Simulation summary

InAl2N2As [Cm], C substituting for N (site 1 of 4), 1 in 12 | r2SCAN | substitution energy E_sub 2.3 eV
intermetallic Nb₂Co₃Zn₂(101̄1) surface [R3̄m], 10.7 Å thick film | SOGGA | calculated band gap Eg 0.0 eV